Q: What does PET-OMat-S (machine-learned potential) give for Ti₄HfCN₄ in R3m (ε_biax = -2.25% in the (0001) plane, all other strains zero)?
A: The energy relative to the unstrained structure is 20.14 meV per atom and the mean biaxial stress (tension positive) is -14.80 GPa.

Task: estimate the GFN1-xTB (tight binding) result for SnSi₂Ge₃ in Imm2 ((001) in-plane biaxial strain of -2.4%).
Answer: energy relative to the unstrained structure 9.463 meV per atom and mean biaxial stress (tension positive) -2.641 GPa

Q: What does SevenNet-l3i5 (machine-learned potential) give for PtCoGeSi in Pmc2₁ (-1.5% uniaxial strain parallel to [100])?
A: The energy relative to the unstrained structure is 0.571 meV per atom and the uniaxial stress (tension positive) is -0.831 GPa.

Task: estimate the PET-MAD-S 1.6+D3(BJ) (machine-learned potential) result for ordered Mg₀.₅Zn₀.₅Cl₂ in P4̄m2 (ε = +2% along [110], all other strain components zero).
Answer: energy relative to the unstrained structure 1.016 meV per atom and uniaxial stress (tension positive) 0.658 GPa

Q: What does DFT (LDA) give for BeGeS₃ in R3m (ε_biax = -2.4% in the (0001) plane, all other strains zero)?
A: The energy relative to the unstrained structure is 17.29 meV per atom and the mean biaxial stress (tension positive) is -6.621 GPa.

Task: estimate the DFT (LDA) result for Cu5NiSn2 in Amm2 (-3% biaxial strain in the (010) plane) (remark: doubtful).
Answer: energy relative to the unstrained structure 13.59 meV per atom

Q: What does PET-OMat-S (machine-learned potential) give for MnFe₃N in Pm3̄m (ε = -3% along [110], all other strain components zero)?
A: The energy relative to the unstrained structure is 7.530 meV per atom and the uniaxial stress (tension positive) is -7.567 GPa.

Q: What does PET-OMAD-S (machine-learned potential) give for AlIn₅As₆ in Cm (+2% uniaxial strain parallel to [010])?
A: The energy relative to the unstrained structure is 2.252 meV per atom and the uniaxial stress (tension positive) is 1.333 GPa.

Task: estimate the PET-OMAD-S+D3(BJ) (machine-learned potential) result for Ba₂ZrPbO₆ in P4/mmm (-1.5% uniaxial strain parallel to [001]).
Answer: energy relative to the unstrained structure 2.682 meV per atom and uniaxial stress (tension positive) -3.932 GPa

Q: What does PET-MAD-S 1.6+D3(BJ) (machine-learned potential) give for Janus SnSSe (+1.2% uniaxial strain parallel to [112̄0])?
A: The energy relative to the unstrained structure is 1.069 meV per atom and the uniaxial stress (tension positive) is 1.139 GPa.

Task: estimate the DFT-PBE result for ordered Hf₀.₅Zr₀.₅O₂ in I4₁/a (+0.8% uniaxial strain parallel to [001]).
Answer: energy relative to the unstrained structure 0.482 meV per atom and uniaxial stress (tension positive) 1.928 GPa

Task: estimate the MACE-MPA-0 (machine-learned potential) result for rhombohedral antimony ((0001) in-plane biaxial strain of +2%).
Answer: energy relative to the unstrained structure 4.932 meV per atom and mean biaxial stress (tension positive) 1.220 GPa

Q: What does PET-OMAD-S (machine-learned potential) give for LiAlW2O8 in P2 (-2.25% biaxial strain in the (100) plane, other dimensions held)?
A: The energy relative to the unstrained structure is 11.97 meV per atom and the mean biaxial stress (tension positive) is -8.715 GPa.

Q: What does DFT-r2SCAN give for KCdSb in P4/nmm ((001) in-plane biaxial strain of -3%)?
A: The energy relative to the unstrained structure is 11.61 meV per atom and the mean biaxial stress (tension positive) is -1.940 GPa.

Task: estimate the PET-OMat-S (machine-learned potential) result for LuAuGe in P6₃mc (ε = +1.5% along [112̄0], all other strain components zero).
Answer: energy relative to the unstrained structure 2.180 meV per atom and uniaxial stress (tension positive) 2.260 GPa

Task: estimate the MACE-MPA-0 (machine-learned potential) result for EuSrTi2O6 in I-42m (+2% biaxial strain in the (100) plane, other dimensions held).
Answer: energy relative to the unstrained structure 12.21 meV per atom and mean biaxial stress (tension positive) 7.649 GPa

Task: estimate the DFT-r2SCAN result for GeScSbSe₄ in I4̄m2 (+1.2% uniaxial strain parallel to [001]).
Answer: energy relative to the unstrained structure 1.289 meV per atom and uniaxial stress (tension positive) 1.353 GPa

Q: What does SevenNet-l3i5 (machine-learned potential) give for Ba₂HfPbO₆ in P4/mmm (+4.5% uniaxial strain parallel to [100])?
A: The energy relative to the unstrained structure is 18.51 meV per atom and the uniaxial stress (tension positive) is 8.004 GPa.

Task: estimate the SevenNet-0 (machine-learned potential) result for ordered W₀.₅Mo₀.₅O₃ in P4cc ((001) in-plane biaxial strain of +1%) (remark: doubtful).
Answer: energy relative to the unstrained structure 0.802 meV per atom and mean biaxial stress (tension positive) 1.542 GPa

Task: estimate the PET-OMat-S (machine-learned potential) result for MnCoPd₂ in Pmmm ((100) in-plane biaxial strain of +2.4%).
Answer: energy relative to the unstrained structure 13.31 meV per atom and mean biaxial stress (tension positive) 6.162 GPa

Task: estimate the DFT-PBEsol result for In₂Ga₃AlAs₆ in Cm ((001) in-plane biaxial strain of +0.5%).
Answer: energy relative to the unstrained structure 0.424 meV per atom and mean biaxial stress (tension positive) 0.559 GPa

Task: estimate the PBE+D3(BJ) result for monoclinic indium monoselenide in C2/m (+1.5% uniaxial strain parallel to [010]).
Answer: energy relative to the unstrained structure 0.923 meV per atom and uniaxial stress (tension positive) 0.759 GPa

Q: What does DFT (LDA) give for InPS4 in I-4 (+2% biaxial strain in the (001) plane)?
A: The energy relative to the unstrained structure is 0.881 meV per atom and the mean biaxial stress (tension positive) is 0.399 GPa.

Q: What does CHGNet 0.3.0 (machine-learned potential) give for spinel cobalt(II,III) oxide ((001) in-plane biaxial strain of +4.5%)?
A: The energy relative to the unstrained structure is 11.01 meV per atom and the mean biaxial stress (tension positive) is 3.697 GPa.